Simulation summary

[HSE06 ΔSCF] SiO2/Si(001) system with nitrogen incorporation, Si atom (bonded to 1 F at 1.58 Å and 3 O at 1.61 Å; bonded to the added F; 5.7 Å into the amorphous SiO2 from the interface) at a Si dangling bond (backed by three O) with added F (charge 0; 5.6 Å into the amorphous SiO2 from the interface) in a stack (remark: atoms' shifts narrowly missed their lab check; one small model of the interface; the frozen core made Si's shifts 12% too large in test molecules): change in the same atom's Si 2p binding energy on introducing the defect = 1.03 eV